First-principles data

Crystal & Symmetry & Case & expt. & Functional & Remark & Result \\
\hline
Au2PdInSn4 & P2/m & +1.5% biaxial strain in the (001) plane & - & SevenNet-l3i5 (machine-learned potential) & - & energy relative to the unstrained structure 1.812 meV per atom; ⟨σ∥⟩ (tension positive) 0.791 GPa \\
VMoSi4 & C2/m, monoclinic & - & - & SevenNet-0 (machine-learned potential) & - & lowest zone-center optical phonon frequency (negative if imaginary) 101.9 cm⁻¹ \\
Mg3PAs & Cmme, orthorhombic & - & - & DFT (PBEsol) & - & mass per unit volume 2.655 g/cm^3; average nearest-neighbor distance 2.605 Å; lattice constant a 8.465 Å; b 8.705 Å; c 6.070 Å; d_avg (Mg site to first-shell neighbours) 2.732 Å \\
sodium antimonide & Pmm2, orthorhombic & - & - & DFT (PBEsol) & doubtful & D(E) averaged from about 0.2 eV below to about 0.2 eV above EF 0.222 states/eV per atom; ⟨vF⟩ 6.706 10⁵ m/s \\
TiReS4 & P-6m2, hexagonal & at 6 GPa & - & r2SCAN+rVV10 & - & D(E) averaged from about 0.2 eV below to about 0.2 eV above EF 0.728 states/eV per atom \\
TaAsI & P3m1, trigonal & - & - & DFT (LDA) & - & volume per atom 22.7 Å3/atom \\
ordered Si0.5Ge0.5 & Imm2, orthorhombic & +2% biaxial strain in the (001) plane & - & Tersoff (force field) & - & energy relative to the unstrained structure 9.475 meV per atom; ⟨σ∥⟩ (tension positive) 3.480 GPa \\
zinc oxide & P42/mnm, tetragonal & - & ZnO (hexagonal, P63mc): band gap = 3.3 eV & HSE06@PBE & - & calculated Eg 2.55 eV \\